Task: estimate the r2SCAN result for Hf2SnSiO8 (Imm2).
Answer: hole mass (harmonic mean over directions) 1.694 m_e

Task: estimate the mBJ result for ordered Ba₀.₅Sr₀.₅Cl₂ (P4/mmm) (+2.4% biaxial strain in the (110) plane, other dimensions held).
Answer: hole mass (harmonic mean over directions) 1.488 m_e